Calculated properties

Crystal & Space group & Case & Functional & Remark & Result \\
\hline
LaHBr$_{2}$ & R3m & constrained to the LaHCl$_{2}$ lattice & r2SCAN+D3(BJ) & - & frequency of the lowest Γ-point optical mode (negative values denote imaginary frequencies) 113.8 1/cm \\
CaCoOS & Cmc2$_{1}$ & - & PBEsol+SOC & - & net magnetic moment μ 0.00 Bohr magnetons per atom \\
B2 TiCu & Pm-3m & on the lattice of TiRu & PBEsol & without LO-TO splitting & highest optical phonon frequency at Γ 203 1/cm \\
Ag1 N1 Ti2 Zr1 & P4/mmm & -1% [110] uniaxial strain & r2SCAN & - & density of states within about 0.2 eV of the Fermi energy 0.799 states/eV per atom; strain-induced change in total energy 1.181 meV per atom; uniaxial stress (+ tensile, − compressive) -2.408 GPa \\
Pb3SnS4 & R-3m & +2.4% biaxial strain in the (0001) plane & SevenNet-0 (machine-learned potential) & - & frequency of the lowest Γ-point optical mode (negative values denote imaginary frequencies) -76.73 1/cm \\
MgPb$_{3}$S$_{3}$Se & R3m & - & BEEF-vdW & - & effective mass of electrons 0.29 mₑ \\
RbSrAs & P4/nmm & - & HLE17 & - & hole conductivity effective mass (directional harmonic mean) 1.217 mₑ \\
Be$_{2}$Zn$_{2}$TeSe$_{3}$ & Pm & -2% (100) biaxial strain & PBEsol & without LO-TO splitting & highest optical phonon frequency at Γ 521 1/cm \\
Zr$_{3}$C$_{2}$As & P6$_{3}$/mmc & - & PET-OMat-S (machine-learned potential) & - & volume 15.3 Å³ per atom \\
IrRhPt10 & I4/mmm & +1.5% biaxial strain in the (001) plane & mBEEF & - & density of states within about 0.4 eV of the Fermi energy 1.441 states/eV per atom \\
cesium rubidium telluride (CsRb$_{3}$Te$_{2}$) & P$\bar{4}$m2 & - & LDA & - & calculated VBM–CBM gap 1.63 eV \\
Pt$_{2}$SiGe$_{3}$ & Pm & - & r2SCAN & - & volume 17.3 Å³ per atom \\
W-Mo-Ru-Pt compound W$_{2}$Mo$_{2}$Ru$_{3}$Pt & Cmm2 & - & HSE06 & - & calculated VBM–CBM gap 0.00 eV \\
LiSbSe2 & R-3m & - & MS0 & - & E$_{f}$ -0.63 eV/atom \\
CrB3 & R-3m & - & PBEsol & - & volume 7.8 Å³ per atom \\
ZrTe & P-6m2 & - & HSE06 & - & frequency of the lowest Γ-point optical mode (negative values denote imaginary frequencies) 206.9 1/cm \\
SiF$_{3}$ & Fm$\bar{3}$m & - & PBEsol & - & volume 14.6 Å³ per atom \\
Pb3SSeTe & P3m1 & - & PBEsol & without LO-TO splitting & highest optical phonon frequency at Γ 189 1/cm \\
strontium hexafluoroplumbate & R$\bar{3}$ & under +2.25% shear between [1$\bar{1}$00] and [11$\bar{2}$0] & r2SCAN & doubtful: the cells may differ in a second way, such as a distortion that only some of them made, so their differences needn't come from the stated change & static relative permittivity 4.9 \\
zirconium tantalum nitride (ZrTa$_{2}$N) & P4/nmm & - & PBEsol & - & volume 15.1 Å³ per atom \\
germanium(IV) sulfide & I$\bar{4}$2d & +1.5% (001) biaxial strain & LDA & doubtful: it relaxed to a cell whose proportions differ from the given one's by over 8% & frequency of the lowest Γ-point optical mode (negative values denote imaginary frequencies) 96.09 1/cm \\
In$_{2}$P$_{2}$S$_{2}$Te$_{5}$Se & P1 & under uniaxial strain of +0.5% in the [010] direction & LDA & - & calculated VBM–CBM gap 0.66 eV \\
cobalt nickel silicide (Co$_{3}$NiSi$_{2}$) & P$\bar{4}$m2 & - & PET-OMat-S (machine-learned potential) & - & volume 12.3 Å³ per atom \\
CdGa$_{2}$GeAs$_{4}$ & I$\bar{4}$2m & - & LDA & without LO-TO splitting & highest optical phonon frequency at Γ 271 1/cm \\